{"formula": "Ba4Cl2N4W", "sg": "P2_1/m, No. 11", "case": "(1 0 0)-oriented surface, terminated by a half-occupied layer of Ba, with N beneath, from the bulk band edges", "xc": "HSE06", "electron affinity χ [eV]": -0.01}
{"formula": "AlB2O6Sc", "sg": "R-3, No. 148", "case": "(01-12)-oriented surface, BO-terminated, with 2 O beneath, from the bulk band edges", "xc": "r2SCAN", "electron affinity χ [eV]": 3.47}
{"formula": "La3MoN5", "sg": "I4/mcm", "case": "(100) surface, ending in La over 2 N, from the bulk band edges", "xc": "r2SCAN", "electron affinity χ [eV]": 0.86}
{"formula": "GeOSr3", "sg": "Pnma, No. 62", "case": "(1 1 0)-oriented surface, terminated by a half-occupied layer of Sr4Ge2, with Sr beneath, from the bulk band edges", "xc": "r2SCAN+rVV10", "electron affinity χ [eV]": 1.86}
{"formula": "Be2S3Zn", "sg": "Fdd2, No. 43", "case": "(1 3 2)-oriented surface, Be2S3Zn-terminated, with Be2S3Zn beneath, from the bulk band edges", "xc": "r2SCAN", "electron affinity χ [eV]": 3.01}
{"formula": "BaN8Si6", "sg": "Imm2, No. 44", "case": "(1 1 0)-oriented surface, terminated by a half-occupied layer of Ba, with N beneath, from the bulk band edges", "xc": "HSE06", "electron affinity χ [eV]": 0.26}
{"formula": "C18La11Mn3", "sg": "R-3, No. 148", "case": "(0001)-oriented surface, La-terminated, with La9Mn3C18 beneath, from the bulk band edges", "xc": "HSE06", "electron affinity χ [eV]": 2.55}
{"formula": "Ba2FInO3", "sg": "P4/nmm, No. 129", "case": "(1 0 0)-oriented surface, Ba2FInO3-terminated, with Ba2FInO3 beneath, from the bulk band edges", "xc": "r2SCAN", "electron affinity χ [eV]": 1.02}